Calculated properties

Calculations on the (010) surface of YInB2N4 (space group Cm) (7.2 Å film) with r²SCAN yield a VBM depth below vacuum of 4.35 eV.

Calculations on a (1 0 0) slab of ZrO₂ (space group P4₂/nmc, no. 137) (thickness t = 5.4 Å) with PBE yield a VBM depth below vacuum of 4.70 eV.

With PBE, we obtain for a (112̄0) slab of LaY₃O₆ (space group P3m1, no. 156) (thickness t = 7.4 Å) a VBM depth below vacuum of 4.03 eV.

Calculations on a (1 0 0) slab of Al₄N₃F₃ (space group C2, no. 5) (thickness t = 16.2 Å) with PBEsol yield a VBM depth below vacuum of 4.83 eV.

Calculations on a (1 0 0) slab of theta-Al₂O₃ (thickness t = 5.8 Å) with PBEsol yield a VBM depth below vacuum of 7.04 eV.

Calculations on a sheet of In2Ga2Se3Te (space group Pm) (2 layers) with HSE06@PBE (remark: doubtful) yield a VBM depth below vacuum of 5.60 eV.

With HSE06@PBE, we obtain for the (100) surface of YZnAsO (space group P4/nmm) (7.9 Å film) a VBM depth below vacuum of 4.10 eV.

Calculations on a sheet of Bi3Sb3Se4Te5 (space group Cm) (1 layer) with r2SCAN+D3(BJ)-ATM (remark: doubtful) yield a VBM depth below vacuum of 5.29 eV.

Calculations on the (100) surface of Mg4ZnO5 (space group C2/m) (12.9 Å film) with PBEsol yield a VBM depth below vacuum of 4.29 eV.

With PBE+D3(BJ), we obtain for a sheet of Bi2Te3 (space group R-3m) (2 layers) a VBM depth below vacuum of 4.97 eV. Measurements on Bi2Te3 (R-3m) find an ionisation energy of 5.3 eV (photoemission threshold).

With PBEsol, we obtain for a sheet of Bi4Sb2Se6Te3 a VBM depth below vacuum of 5.74 eV.

With LDA, we obtain for a freestanding sheet of ordered WS₁.₅Se₀.₅ (space group Cm, no. 8) (2 ML) (remark: doubtful) a VBM depth below vacuum of 5.33 eV.

With r2SCAN+D3(BJ), we obtain for a freestanding sheet of WSeS (space group C2/m, no. 12) (2 ML) a VBM depth below vacuum of 5.27 eV.

With r2SCAN+D3(BJ), we obtain for the (11-20) surface of MgHgSe2 (space group R3m) (10.7 Å film) a VBM depth below vacuum of 5.93 eV.

Calculations on a (0 1 0) slab of LaYO₃ (space group C2/m, no. 12) (thickness t = 3.8 Å) with PBE yield a VBM depth below vacuum of 4.20 eV.

Calculations on a (1 1 0) slab of TiSnS₄ (space group Imma, no. 74) (thickness t = 10.0 Å) with PBE yield a VBM depth below vacuum of 6.20 eV.

Calculations on a freestanding sheet of GaSe (space group C2/m, no. 12) (2 ML) with HSE06@PBE yield a VBM depth below vacuum of 5.48 eV. Measurements on GaSe (phase not stated) find an ionisation energy of 5.4 eV.

With LAK, we obtain for a (112̄0) slab of GaAl₂As₂P (space group P3m1, no. 156) (thickness t = 7.9 Å) a VBM depth below vacuum of 5.69 eV.

Calculations on the (11-20) surface of alpha-NaFeO2-type SrHfN2 (space group R-3m) (9.9 Å film) with HSE06@PBE yield a VBM depth below vacuum of 3.29 eV.

With PBEsol, we obtain for a (0 0 1) slab of Ruddlesden-Popper Ba₂ZrO₄ (space group I4/mmm, no. 139) (thickness t = 20.2 Å) a VBM depth below vacuum of 3.87 eV.

Calculations on the (11-20) surface of ferroelectric LiTaO3 (space group R3c) (10.4 Å film) with HSE06@PBE yield a VBM depth below vacuum of 7.87 eV.

With PBE, we obtain for a (0001) film of CaMg2Sb2 (about 8 Å thick, with Pb for the outermost Mg) a VBM depth below vacuum of 3.23 eV.

Calculations on a (1 1 0) slab of MgLiBi (space group F4̄3m, no. 216) (thickness t = 9.2 Å) with PBEsol (remark: doubtful: the cells may differ in a second way, such as a distortion that only some of them made, so their differences needn't come from the stated change) yield a VBM depth below vacuum of 4.12 eV.

With PBE+D3, we obtain for a sheet of InGaSe2 (space group Cm) (1 layer) (remark: doubtful) a VBM depth below vacuum of 5.86 eV.

Calculations on the (11-20) surface of Li2NbBiO6 (space group R-3) (10.4 Å film) with r²SCAN yield a VBM depth below vacuum of 7.44 eV.

Calculations on a (1 0 0) slab of ordered Sc₀.₈In₀.₂N (space group C2/m, no. 12) (thickness t = 18.4 Å) with B3LYP+D3(BJ) yield a VBM depth below vacuum of 3.82 eV.

Calculations on a freestanding sheet of ordered Sn₀.₅Ge₀.₅Sb₂Te₄ (space group P2/m, no. 10) (layer count 1) with LDA yield a VBM depth below vacuum of 4.99 eV.

With PBE, we obtain for a (1 1 0) slab of cubic K₂SiF₆ (space group Fm3̄m, no. 225) (thickness t = 5.7 Å) a VBM depth below vacuum of 8.04 eV.

Calculations on a (112̄0) slab of CdHg₂Se₃ (space group P3m1, no. 156) (thickness t = 4.3 Å) with HSE06 yield a VBM depth below vacuum of 5.93 eV.

With PBEsol, we obtain for a (0 0 1) slab of Al₄SiO₈ (space group C2/m, no. 12) (thickness t = 22.1 Å) a VBM depth below vacuum of 6.65 eV.

Calculations on a (1 0 0) slab of CsO₃Cl (space group Pmn2₁, no. 31) (thickness t = 16.4 Å) with PBE yield a VBM depth below vacuum of 6.29 eV.

With PBE0@PBE, we obtain for a (112̄0) slab of ordered Mg₀.₅Cd₀.₅S (space group P3m1, no. 156) (thickness t = 4.1 Å) a VBM depth below vacuum of 7.55 eV.